According to DFT (LDA), InGa2AlSb4 (space group P3m1) (remark: without LO-TO splitting) has a highest zone-center phonon frequency of 320 cm⁻¹.
According to hybrid DFT (HSE06), hexagonal Ti2RhPtGa2 (space group P-6m2, no. 187) (+2.4% biaxial strain in the (0001) plane) has a volume of 15 Å³ per atom.
At the DFT (PBEsol) level, Zn6Se5S (space group P31m) shows a bulk modulus of 67 GPa.
At the hybrid DFT (HSE06) level, monoclinic FeAsSe (space group P2_1/c, no. 14) shows a volume of 15 Å³ per atom.
According to rVV10, orthorhombic BN (space group Fmm2, no. 42) (+3% shear strain between [100] and [010]) has an energy relative to the unstrained cell of 0.264 meV/atom and a shear stress of 0.307 GPa.
According to PET-OMAD-S (machine-learned potential), SrAgI6 (space group P-1) has an elastic Debye temperature of 89.59 K.
At the hybrid DFT (HSE06) level, hexagonal CuIn (space group P6_3/mmc, no. 194) (+3% uniaxial strain along [1-100], other dimensions held) (remark: without LO-TO splitting) shows a highest zone-center phonon frequency of 220 cm⁻¹.
According to r2SCAN-L, Hf4CN3 (space group P-3m1) has a density of states within about 0.2 eV of the Fermi level of 0.232 states/eV per atom.
At the DFT (PBEsol) level, trigonal TaNb3C2N2 (space group P3m1, no. 156) shows a density of states within about 0.2 eV of the Fermi level of 0.500 states/eV per atom, a shear modulus (Hill average) of 181.5 GPa, a Young's modulus (Hill average) of 456.6 GPa, an elastic constant C11 of 559.5 GPa, an elastic constant C12 of 201.4 GPa and an elastic constant C13 of 129.1 GPa.
According to hybrid DFT (HSE06), cubic TiRuCu4 (space group F-43m, no. 216) has a calculated band gap of 0.0 eV.
At the AM05 level, trigonal SrSbPO6 (space group P312, no. 149) shows a calculated smallest direct gap of 3.562 eV.
At the hybrid DFT (HSE06) level, cubic N2H8AtCl (space group F-43m, no. 216) (at 3 GPa) shows a calculated band gap of 5.1 eV.
According to MS-B86bl, Ag2HfSe3 (space group Imm2) has a hole mass (harmonic mean over directions) of 0.514 m_e.
At the hybrid DFT (HSE06) level, B2 PdAl (space group Pm-3m) (+2.4% biaxial strain in the (001) plane) (remark: doubtful: the k-mesh, or the interpolation on it, may be too coarse; without LO-TO splitting) shows a highest zone-center phonon frequency of 216 cm⁻¹.
At the PET-OMat-S (machine-learned potential) level, hexagonal YZr3 (space group P-6m2, no. 187) shows an elastic constant C44 of 35.60 GPa, a Poisson's ratio (Hill average) of 0.273, a longitudinal speed of sound in a polycrystal of 4.607 km/s, a transverse speed of sound in a polycrystal of 2.576 km/s and an elastic Debye temperature of 291.1 K.
At the SG4 level, zinc-blende ZnTe (+1.2% uniaxial strain along [110]) shows an energy relative to the unstrained cell of 0.726 meV/atom and a uniaxial stress, positive in tension of 0.746 GPa.
At the BEEF-vdW level, rhombohedral LaNiCuZn (space group R3m, no. 160) shows a formation energy of -0.3 eV per atom.
At the PET-OMAD-S (machine-learned potential) level, Sc4SiGe3 (space group Cm) shows a volume of 18 Å³ per atom.
According to rMS-RPBEl, tetragonal TaPdNi2Ge2 (space group P4mm, no. 99) has a density of states within about 0.2 eV of the Fermi level of 0.531 states/eV per atom, a spin polarisation near the Fermi level of -15.01 % and a largest spin moment on one atom of 0.297 μB.
At the EAM (force field) level, L12 Ni3Fe (space group Pm-3m) (-2% uniaxial strain along [110]) shows an energy relative to the unstrained cell of 2.886 meV/atom and a uniaxial stress, positive in tension of -4.356 GPa.
According to DFT (r2SCAN), cubic BaSrAgBi (space group F-43m, no. 216) has a lattice constant a of 8.234 Å, a density of 6.446 g/cm³, a mean distance to the nearest neighbour of 3.566 Å, a shortest distance from Ba to its first shell of neighbours of 3.566 Å and a longest distance from Ba to its first shell of neighbours of 3.566 Å.
According to WC, hexagonal BaPdGa (space group P-6m2, no. 187) (remark: without LO-TO splitting) has a highest zone-center phonon frequency of 186 cm⁻¹.
According to hybrid DFT (HSE06), orthorhombic LaNi3Zn2 (space group Cmmm, no. 65) has a calculated band gap of 0.0 eV.
According to PET-MAD-S 1.6 (machine-learned potential), θ-Al2O3 (space group C2/m, no. 12) (-2% biaxial strain in the (001) plane) has an energy relative to the unstrained cell of 9.853 meV/atom and a mean in-plane stress, positive in tension of -8.622 GPa.
At the DFT (PBEsol) level, ZrTa2GaC2 (space group P63mc) shows a volume of 14 Å³ per atom.
According to r2SCAN+D3(BJ), orthorhombic CsHO (space group Cmc2_1, no. 36) (-1.5% biaxial strain in the (001) plane) has a static dielectric constant of 11.
At the WC level, cubic Zr6CuGa (space group Pm-3, no. 200) shows a density of states within about 0.2 eV of the Fermi level of 0.907 states/eV per atom.
According to DFT (PBEsol), In2Al2PBi3 (space group R3m) has a formation energy of 0.0 eV per atom.
At the PET-MAD-S 1.6+D3(BJ) (machine-learned potential) level, La2SeF2Cl2 (space group R-3m) shows a shear modulus (Hill average) of 25.56 GPa, a Young's modulus (Hill average) of 65.20 GPa, an elastic constant C11 of 127.3 GPa, an elastic constant C12 of 61.91 GPa, an elastic constant C13 of 21.07 GPa and an elastic constant C33 of 46.82 GPa.
At the MS-PBEl level, orthorhombic CdP2 shows a formation energy of -0.1 eV per atom.
At the hybrid DFT (HSE06) level, MoFe2ScN (space group P4/mmm) (on the lattice of MoFe2GaN) shows a largest spin moment on one atom of 2.528 μB.
At the SG4 level, rhombohedral Au2CuSn (space group R3m, no. 160) (-0.5% biaxial strain in the (10-10) plane) shows a density of states within about 0.2 eV of the Fermi level of 0.347 states/eV per atom, a mean Fermi velocity of 9.632 10⁵ m/s, an energy relative to the unstrained cell of 0.443 meV/atom and a mean in-plane stress, positive in tension of -0.293 GPa.